Calculated properties

Cl_i in a-InGaZnO4 (quench rate 270 K/ps), site where it relaxes to chloride at q = -1, with Cl–In bonds of 2.48 and 2.90 Å, Fermi level at the CBM, referenced to ½Cl2 by HISS (remark: a learned potential made the glass; not checked against measurements; one site in one model) -> energy required to form the defect in charge state -1 -2.09 eV
reaction Ru(PhEt)(chd)* → Ru(cyclo[CH2CHCHCHCHCH])(PhEt)* + H* on Ru(0001) precovered with 0.6 PhEt per nm², 1.59 nm² cell, PhEt: ethylbenzene, chd: 1,3-cyclohexadiene by optB88-vdW//rev-vdW-DF2 (remark: the same calculation in rev-vdW-DF2 missed its lab check on clean surfaces' barriers) -> activation energy (Ea) relative to the adsorbed reactant state 0.89 eV, change in transition-state energy from the clean surface, with both energies relative to the gas 0.09 eV
amorphous SiO2 with 4.1 OH per nm², reaction [C2F3O2]* + HfCl4 → Cl* + [C2F3O2]HfCl3 at a full inhibitor layer of CF3COOH (bound by CF3COOH + OH* → C2O2F3* + H2O; 3.4 per nm²), less one molecule per cell,, 1.45 nm² cell by ωB97M-V//r2SCAN+rVV10 (remark: not checked against measurements; one patch of a glass that a learned potential made; the slab has a lower form) -> ΔETS (vs. separated reactants) 0.30 eV, reaction barrier from the adsorbed state 1.36 eV, E(adsorbed products) − E(separated reactants) -0.37 eV, ΔE_rxn (separated reactants → separated products) 0.27 eV